DFT results

NbCr3 (Immm, #71), at the lattice parameters of VCr3 by MACE-MPA-0 (machine-learned potential) → lowest zone-center optical phonon frequency (negative if imaginary) 196.2 cm-1
LaGaSe2 (Pmn21, #31) by PBEsol → lowest zone-center optical phonon frequency (negative if imaginary) 53.83 cm-1, ⟨ε∞⟩ 12.81, orientationally averaged refractive index in the long-wavelength limit 3.579
Li3Tl2Br5 (C2/m), +1% biaxial strain in the (001) plane, other dimensions held by PBEsol → lowest zone-center optical phonon frequency (negative if imaginary) 28.25 cm-1, ⟨ε∞⟩ 4.093, orientationally averaged refractive index in the long-wavelength limit 2.023
In3AlS6 (Cm) by CHGNet 0.3.0+D3(BJ) (machine-learned potential) → lowest zone-center optical phonon frequency (negative if imaginary) -54.61 cm-1
Sr2Ca2P2S (I4/mmm, #139) by PBEsol → lowest zone-center optical phonon frequency (negative if imaginary) -62.97 cm-1
Li7O2Cl3 (I4/mmm) by r2SCAN → lowest zone-center optical phonon frequency (negative if imaginary) 104.8 cm-1, ⟨ε∞⟩ 2.909, orientationally averaged refractive index in the long-wavelength limit 1.706, birefringence (ne − no) -0.004
BiSc2AlN4 (Pmmm, #47) by r2SCAN → lowest zone-center optical phonon frequency (negative if imaginary) -235.6 cm-1
CsLiSnBr4Cl2 (C2) by PBEsol → lowest zone-center optical phonon frequency (negative if imaginary) 28.38 cm-1
FeB (Cmcm) by CHGNet 0.3.0 (machine-learned potential) → lowest zone-center optical phonon frequency (negative if imaginary) 142.4 cm-1
Pb4ZnSe2Te3 (R3m, #160), at the lattice parameters of Pb4CdSe2Te3 by HSE06 → lowest zone-center optical phonon frequency (negative if imaginary) -32.84 cm-1
NbSi4C2Ge3 (Imm2, #44) by HSE06 → lowest zone-center optical phonon frequency (negative if imaginary) 89.44 cm-1
Bi3O4I (P4/mmm, #123) by r²SCAN+D4 → lowest zone-center optical phonon frequency (negative if imaginary) 56.31 cm-1, ⟨ε∞⟩ 6.642, orientationally averaged refractive index in the long-wavelength limit 2.577, birefringence (ne − no) -0.182
3R-YCuO2, +1% (11-20) biaxial strain by r2SCAN → lowest zone-center optical phonon frequency (negative if imaginary) 126.5 cm-1, ⟨ε∞⟩ 4.605, orientationally averaged refractive index in the long-wavelength limit 2.146
MgLi2SnSe3Te (Cm, #8) by PBEsol → lowest zone-center optical phonon frequency (negative if imaginary) 51.34 cm-1
Ir2Rh2Cu (Cm, #8), external pressure of 20 GPa by PET-OMAD-S (machine-learned potential) → lowest zone-center optical phonon frequency (negative if imaginary) 167.4 cm-1
Ba2Sc2O5 (P4/mmm, #123), external pressure of 3 GPa by PBEsol → lowest zone-center optical phonon frequency (negative if imaginary) 81.59 cm-1